{"formula": "amorphous SiO2 with 4.1 OH per nm²", "case": "dimethylbis(methylcyclopentadienyl)hafnium adsorbed on a full inhibitor layer of acetic acid (bound by AcOH + OH* → C2H3O2* + H2O; 3.4 per nm²), less one molecule per cell,, 1.45 nm² cell", "xc": "transition-state theory on HSE06-D3(BJ)//r2SCAN+rVV10", "remark": "not checked against measurements; one patch of a glass that a learned potential made; the slab has a lower form; with estimated vibrations", "Arrhenius activation energy of molecular desorption (250 °C) [eV]": 0.74, "log10 of the rate constant of molecular desorption in s⁻¹ (150 °C)": 9.5, "log10 of the rate constant of molecular desorption in s⁻¹ (250 °C)": 11.3, "log10 of the rate constant of molecular desorption in s⁻¹ (350 °C)": 12.4}
{"formula": "amorphous Si3N4 surface with 4.3 NH2 nm⁻² and 4.3 NH nm⁻²", "case": "(cyclopentadienyl)tris(dimethylamido)hafnium adsorbed on a full inhibitor layer of butanoic acid (bound by nPrCOOH + NH2* → C4H7O2* + NH3; 4.3 per nm²), 1.16 nm² periodic slab model", "xc": "transition-state theory on ωB97M-V//r2SCAN+rVV10", "remark": "not checked against measurements; one patch of a glass that a learned potential made; the slab has a lower form; with estimated vibrations", "Arrhenius activation energy of molecular desorption (250 °C) [eV]": 0.91, "log10 of the rate constant of molecular desorption in s⁻¹ (150 °C)": 8.3, "log10 of the rate constant of molecular desorption in s⁻¹ (250 °C)": 10.4, "log10 of the rate constant of molecular desorption in s⁻¹ (350 °C)": 11.8}